Computed values

formula, space group, system, theory, remark, result
TaSc2N3, P6_3/mmc, -, r2SCAN meta-GGA, -, net magnetic moment μ 0.0 μB/atom
FeAsO3, C2/m, -, r2SCAN+U, -, bulk elastic modulus 19 GPa
beryllium telluride, P4_2/mnm, -, r2SCAN+rVV10, -, average volume per atom 23 A^3/atom
Zn4AsS2Cl, I-4, -, "derived from HSE06, and from the study of doping limits (r2SCAN, against HSE06's band edges)", -, Fermi energy range ΔEF between the two doping limits 0.35 eV
MgNiTi3SnO10, P-1, (001) surface, the study of adsorption in HSE06 (starting from r2SCAN's structures), -, OH adsorption energy (HSE06) 0.94 eV
SrCuAu, P63/mmc, -, r2SCAN meta-GGA, -, net magnetic moment μ 0.0 μB/atom
MgYLiTe3, P6_322, -, r2SCAN+rVV10, -, bulk elastic modulus 50 GPa
ZrScC2(10-14) slab, R-3m, slab: large, r2SCAN meta-GGA, -, F adsorption energy (r2SCAN) -0.46 eV
Ag2S2O7, C2/c, (001) surface, r2SCAN+rVV10, -, specific surface energy 0.5 J/m²
Ni6W4Nb2P11S2, R3m, NM calculation, r2SCAN meta-GGA, -, E_f -0.6 eV/atom
Al2IrFe(1 1 0) slab, Fm-3m, -, r2SCAN meta-GGA, -, specific surface energy 1.9 J/m²
BeNi2Si2, P4/mmm, -, r2SCAN meta-GGA, -, shear modulus μ 82 GPa; Young's modulus (Y) 213 GPa
TiRu2OsAl2, P-3m1, (11-20) surface, r2SCAN meta-GGA, "on (11−20), next to Os, Ru and Ti", "E_ads(dissociated N2, adjacent fragments, r2SCAN) -2.74 eV"
MgBe2Te3, Cmc21, -, the RPA on the rivals' mixture (on r2SCAN's orbitals), -, ΔE_RPA relative to the competing phase mixture 36 meV per atom
ThPd2Ac4Te8, I-4, -, r2SCAN+rVV10, -, E_f -1.6 eV/atom
TaK3Se4, Pmn2_1, -, r2SCAN+rVV10, -, calculated electronic band gap 2.8 eV